Calculated properties

[PBE+D3(BJ)] BiSbS3 (R3m), sheet, 3 layers (remark: doubtful): ionization potential = 5.70 eV
[DFT-PBE] BiSbSe3, sheet: ionization potential = 5.64 eV
[DFT-PBEsol] rhombohedral CdHgS5Zn3 (R3m, rhombohedral), (11-20) slab, 5.9 Å slab: ionization potential = 6.02 eV
[PBE+D3(BJ)] hexagonal InTe (P6_3/mmc, hexagonal), 2D slab, 1 monolayer: ionization potential = 5.46 eV
[HSE06@PBE] triclinic C2O4Pb (P-1, triclinic), 2D slab, 2 ML: ionization potential = 6.68 eV
[BLYP] tetragonal As2Ga3Sb (I-4m2, tetragonal), (100) slab, 6.3 Å slab: ionization potential = 4.37 eV
[DFT-PBE] monoclinic AlAs4Ga4Sb (Cm, monoclinic), (010) slab, 6.1 Å slab: ionization potential = 4.86 eV
[DFT-r2SCAN] rhombohedral ordered Cd0.5Zn0.5S (R3m, rhombohedral), (11-20) slab, 9.9 Å slab: ionization potential = 6.21 eV